* oxygen adlayer on a V(110) slab strained by -1%: the mean of r2SCAN and BEEF-vdW ΔE_ads(O, θ = 1/4 ML) -5.11 eV, adsorption energy E_ads of the O added between 1/4 and 1/2 ML -4.49 eV, O adsorption energy (θ = 1/2 → 1 ML) -3.47 eV, ΔWF at 1/4 ML coverage -0.17 eV, perpendicular O vibrational frequency at 1/4 ML 501 cm^-1, surface–subsurface layer swap energy with adsorbed O 0.00 eV/atom
* sample 3 of the contact of amorphous Zr₀.₅₀Si₀.₅₀ on silicon with Si replaced by B at plane 2, site 1 (4 Si neighbours): DFT-r2SCAN volume increase due to the dopant -12.8 Å^3, residual ΔE after dopant removal 0.00015 eV, residual volume change after dopant removal (absolute value) 0.072 Å^3
* sample 11 of the contact of amorphous Ti₀.₅₀Si₀.₅₀ on silicon with Si replaced by In at plane 3, site 1 (4 Si neighbours): r2SCAN (our DFT code, unrelaxed, spin orbit: False) segregation energy with respect to a bulk site -0.613 eV, n-SBH change 0.238 eV
* Ge diffusion step along the Si¹⁺–Se–Si⁴⁺ linkage (Se-for-O substitution) at the interface between Si(110) and SiO₂ (model A, +4.0% strain, crossing site 28, Si–O–Si angle of 150°): r2SCAN (VASP, on a learned potential's structure, mesh: 2, spin orbit: False) energy difference for the hop (final minus initial) -0.0853 eV, hopping barrier 0.7 eV
* Cu Σ7(111) twist GB with a vacancy at its most crowded site: PET-MAD (a learned potential) per-defect segregation energy -0.496 eV, E_GB 0.656 J/m^2, grain boundary excess volume 0.278 Å
* Se-doped a-Ti₀.₃₃(Si,Ge)0.67/Si₀.₅Ge₀.₅ contact sample 4 (dopant on Si site 1, plane 5, coordination: 1 Ge + 3 Si): a tunnelling model on r2SCAN (VASP, relaxed, k points: 6) base-10 logarithm of the contact resistivity in Ω·cm² -9.47
* P hopping along Si²⁺-CH2(for O)-Si⁴⁺ at a Si(001)/SiO2 interface, model A (across 21: Si-O-Si 148°): PET-MAD (a learned potential) energy difference for the hop (final minus initial) 0.163 eV, hopping barrier 1.62 eV
* Σ = 5 (210) CSL boundary of Cu in its second atomic arrangement with S inserted in cavity no. 2: DFT-r2SCAN per-defect segregation energy -0.832 eV, E_GB 0.64 J/m^2, grain boundary excess volume 0.806 Å, specific resistance 0.6145 fΩ m²
* adsorbed oxygen on a single-layer Mo skin on Pt(111) (slab strained by +5%): PET-MAD (a learned potential) ΔE_ads(O, θ = 1/4 ML) -5.86 eV, adsorption energy E_ads of the O added between 1/4 and 1/2 ML -5.77 eV, O adsorption energy (θ = 1/2 → 1 ML) -4.90 eV, perpendicular O vibrational frequency at 1/4 ML 483 cm^-1
* O/Ir(1 ML)/Mo(110): PET-MAD (a learned potential) ΔE_ads(O, θ = 1/4 ML) -2.64 eV, adsorption energy E_ads of the O added between 1/4 and 1/2 ML -2.22 eV, O adsorption energy (θ = 1/2 → 1 ML) -1.66 eV, perpendicular O vibrational frequency at 1/4 ML 381 cm^-1
* Ru(213̄0) GB with C_i at site 1: r2SCAN (our DFT code, on a learned potential's structure, coarse mesh) per-defect segregation energy -1.51 eV, E_GB 1.11 J/m^2
* B hopping along Si⁰-Si¹⁺-O at a Si(001)/SiO2 interface, model B (entry 66: Si-Si 2.44 Å, Si-O-Si 167°) with charge +1: DFT-HSE06 E_f (relative to the atom in c-Si and the same-charge host) 1.14 eV, energy difference for the hop (final minus initial) -1.68 eV, hopping barrier 1.01 eV
* chemisorbed oxygen on Nb(110) dosed at 200 K with 300 L of O₂: PET-MAD (a learned potential) E_ads of the last O atoms -4.93 eV, mean adsorption energy of oxygen -5.49 eV
* P-doped a-Ti₀.₅₀(Si,Ge)0.50/Si₀.₅Ge₀.₅ contact sample 9 (dopant on Si site 2, plane 3, coordination: 2 Ge + 2 Si): HSE06 + SOC segregation energy with respect to a bulk site -0.247 eV, n-SBH change -0.477 eV
* O–Si(IV)–O diffusion step for germanium at the model D interface between Si(110) and SiO₂ (around site 20, Si–O–Si angles of 140° and 144°) with -5.0% applied strain: DFT-HSE06 formation energy referenced to the atom in crystalline Si 5.27 eV, energy difference for the hop (final minus initial) -1.19 eV, hopping barrier 0 eV
* Ru (101̄1) grain boundary with O at interstitial sites 1 and 2 in a 2-fold supercell: PET-MAD (a learned potential) per-defect segregation energy -0.695 eV, E_GB -0.446 J/m^2, grain boundary excess volume 0.596 Å
* Al for Si in plane 1 (site 4, with 1 Ni and 4 Si as neighbours) at a contact of amorphous Ni0.50Si0.50 on Si, sample 3: PET-MAD (a learned potential, unrelaxed) segregation energy with respect to a bulk site -0.175 eV
* Σ = 13 (510) copper grain boundary with C inserted in cavity 2 and a second C in place of the loosely packed Cu atom: PET-MAD (a learned potential) per-defect segregation energy -1.04 eV, E_GB -0.0954 J/m^2, grain boundary excess volume 0.851 Å
* Si hopping along Si³⁺-O-Ge(for Si⁴⁺) at a Si(110)/SiO2 interface, model C (across 13: Si-O-Si 136°) at +3.2% strain: PET-MAD (a learned potential) formation energy referenced to the atom in crystalline Si 2.89 eV, energy difference for the hop (final minus initial) -1.77 eV
* O2 on Ir(111), with oxygen at 3/4 ML: PET-MAD (a learned potential) O₂ dissociation barrier height 0.19 eV, reaction energy for dissociative O₂ adsorption -1.75 eV
* Σ3(111) grain boundary in Ir with H at interstitial site 1: DFT-r2SCAN per-defect segregation energy -0.461 eV, E_GB -0.98 J/m^2, grain boundary excess volume 0.545 Å
* sample 4 of the contact of amorphous Hf₀.₅₀Si₀.₅₀ on silicon with Si replaced by Sn at plane 4, site 1 (4 Si neighbours): HSE06 + SOC segregation energy with respect to a bulk site 0.221 eV, n-SBH change -0.000372 eV
* a-Ti₀.₅₀Si₀.₅₀/Si contact sample 4 with interstitial Sn in the film (site 2, neighbors: 1 Ti, 6 Si): a tunnelling model on r2SCAN (VASP, relaxed, spin orbit: False) base-10 logarithm of the contact resistivity in Ω·cm² -9.27
* oxygen adlayer on a Ti(0001) slab strained by +0.8%: r2SCAN (VASP) ΔE_ads(O, θ = 1/4 ML) -6.39 eV, adsorption energy E_ads of the O added between 1/4 and 1/2 ML -6.11 eV, O adsorption energy (θ = 1/2 → 1 ML) -5.47 eV, ΔWF at 1/4 ML coverage -0.19 eV